Simulation summary

## 4H-SiC, complex of titanium substituting for silicon and the fluorine interstitial, 4H polytype, charge 0, spin 1/2, on the quasi-cubic site of Si, about Cs symmetry, nucleus: C with 4 Si at 1.86 to 1.89 Å, 3.89 Å from the atom with the most spin, mean of 2 alike
r2SCAN on HSE06 geometries results
remark: this charge is never the stable one; in a test radical the isotropic part was over 25% off the all-electron value
isotropic ¹³C hyperfine coupling a: 15.4 MHz
axial ¹³C hyperfine coupling b (A∥ = a + 2b): 1.02 MHz

## diamond (C), complex of a silicon substitutional and a vacancy, charge +1, spin 1/2, about C2h symmetry, nucleus: C with 3 C at 1.51 to 1.53 Å and 1 Si at 2.00 Å, 2.7 Å from the atom with the most spin, mean of 4 alike
PBEsol on HSE06 geometries results
isotropic ¹³C hyperfine coupling a: 13.9 MHz
axial ¹³C hyperfine coupling b (A∥ = a + 2b): 5.90 MHz
net spin on the atom (in its Voronoi cell): 0.050 electrons